Calculated properties

Formula, Symmetry, System, Theory, Calculated widest gap near the Fermi level [eV], Calculated gap between filled and empty levels [eV]
Cu2HgSnS2Se2, C2, "sulfur-site chlorine (Cl_S), on 1 of 8 sublattice sites", DFT-HSE06, 0.271, 0.000
AlB2N3, Pm, "neutral Al vacancy (site 1 of 2), 48-atom cell", DFT-PBEsol, 2.029, 0.035